r2SCAN+rVV10 predicts that a free-standing HfO2 slab (parent phase: polar orthorhombic Pca21, orientation: (001), cation layers: 6) (polar axis c, 1×2 cell, with 2 × (OH⁻ added on the positive face and H⁺ added on the negative face), doped with 1 Ta for Hf and 1 N for O per 52 Å² cell, dopants in the outermost cation layer at the polarization's positive face) (remark: not checked against measurements; includes a lasting rearrangement of the host) has a solution energy (taking up monoclinic TaON and giving off monoclinic HfO2) of -0.716 eV per Ta.